| Compound | Symmetry | System | Method | Remark | Result |
|---|---|---|---|---|---|
| As1 Be1 Li1 (11-20) surface | #186 | 3.8 Å thick film | MACE-MPA-0 (machine-learned potential) | - | surface energy 0.7 J/m² |
| Hf2Fe3Al | P63/mmc | Mo substituting for Hf, 1 in 12 | AM05 | - | density of states within about 0.4 eV of the Fermi level 0.734 states/eV per atom; spin polarisation near the Fermi level 5.21 %; net spin moment of the cell 21.43 μB; largest spin moment on one atom 1.450 μB |
| Hf2 In3 Mg1 | #123 | mercury-on-indium substitution (next to 4 Hf, 4 In and 4 Mg), x_Hg = 8.33% | PBEsol | - | density of states within about 0.4 eV of the Fermi level 0.515 states/eV per atom |
| Ca7 Ni4 Sr1 | #1 | - | HSE06 | - | density of states within about 0.4 eV of the Fermi level 0.571 states/eV per atom |
| Ag2 Ga2 S3 Te1 | #5 | bromine-on-sulfur substitution (site 1 of 2), substitution level 1/12 | LDA | doubtful: it includes the strain energy of another functional's geometry | substitution energy 1.0 eV |
| Mg2 Sb3 Sr2 | #2 | neutral missing magnesium atom (site 2 of 2), 28-atom cell, μi = μi(pure element) | HSE06 | doubtful: it includes the strain energy of another functional's geometry | formation energy 2.7 eV |
| Al9 Cr16 Si2 | #42 | two widely spaced dopants | LDA | - | density of states within about 0.4 eV of the Fermi level 0.800 states/eV per atom |
| LaNiGe | P63/mmc | (11-20) surface, 8.2 Å film | HISS | - | density of states within about 0.2 eV of the Fermi level 0.767 states/eV per atom |
| Mo3 Ta3 W2 | #71 | - | PBEsol | - | elastic Debye temperature 367.3 K |
| As1 In5 Sb4 | #8 | neutral missing indium atom (site 2 of 5), 30-atom cell, μi = μi(pure element) | PBEsol | doubtful | formation energy 2.2 eV |
| Sc3Co2Ga | P4/mmm | Ni substituting for Co, 1 in 8 | PBEsol+DMFT | - | largest lasting moment of a d shell in the paramagnet 0.351 μB; largest instantaneous moment of a d shell 1.447 μB |
| Pd3 Ti4 V1 (1 1 0) surface | #123 | 10.2 Å thick film | PBEsol | - | work function 4.1 eV |
| Nb1 Ta1 Ti1 (1 0 0) surface | #107 | 4.9 Å thick film | r2SCAN | - | density of states within about 0.2 eV of the Fermi level 1.049 states/eV per atom |
| MgZn2NiO4 | Cmmm | - | r2SCAN | - | mean electron effective mass 0.27 electron masses |
| Fe1 Ga4 Ir1 Y2 (1 1 0) surface | #38 | 8.9 Å thick film | HSE06 | not the ground state | work function 3.8 eV |
| Au1 In1 Zr1 (11-20) surface | #186 | 6.9 Å thick film | r2SCAN | - | density of states within about 0.2 eV of the Fermi level 0.875 states/eV per atom |
| Cd1 Mg2 O8 Zn5 | #156 | neutral missing cadmium atom, 64 atoms/cell | HSE06 | - | computed widest gap near the Fermi level 1.304 eV; computed gap between filled and empty levels 0.096 eV; net spin moment of the cell 2 μB; largest spin moment on one atom 0.852 μB |
| Hf1 Mg1 Pd1 Zr1 (1 1 0) surface | #99 | 13.8 Å thick film | HISS | doubtful: it includes the strain energy of another functional's geometry | surface energy 1.7 J/m² |
| Au3 Pd4 Ti1 | #12 | indium-on-gold substitution (next to 4 Au and 8 Pd), substitution level 1/12 | OFR2 | - | density of states within about 0.4 eV of the Fermi level 0.508 states/eV per atom |
| Rb2NiCl5 | I4mm | Sr substituting for Rb, 1 in 8 | r2SCAN | - | lattice constant a 7.110 Å; lattice constant c 9.201 Å; mean distance from the doped site to its 10 nearest neighbours 3.217 Å; change in volume per atom -1.561 % |
| InGa3AlSb5 | Cm | (010) surface, 6.6 Å film | HSE06 | - | electron affinity 4.4 eV |
| CoPtNi2Si5 | P3m1 | - | TASK | - | density of states within about 0.2 eV of the Fermi level 0.344 states/eV per atom |
| Hf3 S2 Se1 Te3 | #8 | neutral missing tellurium atom (site 3 of 3), 27 atoms/cell | r2SCAN | - | density of states within about 0.4 eV of the Fermi level 0.358 states/eV per atom |
| Al4 Ir1 Rh1 | #12 | - | MACE-MPA-0 (machine-learned potential) | - | formation energy -0.8 eV per atom |
| BaSrSe2O8 | R-3 | N substituting for O (3-fold site), 1 in 32 | HSE06 | - | lattice constant a 5.420 Å; lattice constant c 22.90 Å; mean distance from the doped site to its nearest neighbour 1.737 Å; change in volume per atom -1.019 % |
| Cu2 Sn3 | #167 | - | HSE06 | - | computed band gap 0.0 eV |
| Sn2 Sr3 Zn2 | #12 | yttrium-on-strontium substitution (12-fold site), substitution level 1/15 | PBEsol | - | substitution energy 0.1 eV |
| InGa2Te3 | Cm | - | HSE06+D3(BJ) | - | mean electron effective mass 0.20 electron masses |
| Au5 Mg1 Sr1 (1 0 0) surface | #119 | 7.1 Å thick film | HSE12 | doubtful | work function 4.3 eV |
| CeCu2In | Fm-3m | neutral In vacancy, 32-atom cell | BEEF-vdW | - | largest spin moment on one atom 0.695 μB |
| Au3 Pd12 Sb1 | #123 | neutral missing palladium atom (site 4 of 5), 32-atom cell, μi = μi(pure element) | GAM | doubtful: it includes the strain energy of another functional's geometry | formation energy 1.0 eV |
| Ir2 La1 Ti2 | #139 | neutral titanium interstitial, 25-atom cell, μi = μi(pure element) | MACE-MPA-0 (machine-learned potential) | - | formation energy 1.9 eV |